Computed values

When Ga_As defect near the interface between Al2O3 and As-terminated GaAs(001) (3.4 Å into the GaAs from interface 2, the lower As-terminated (001) face of GaAs against Al2O3, at a site bonded to 4 Ga) is calculated with HSE06 (remark: one site in one model; shallow levels aren't counted), the stable defect charge at E_F − E_V = 0, with E_V that of GaAs is 0.00 e and the equilibrium charge state with E_F at the conduction band edge of GaAs is -2 e.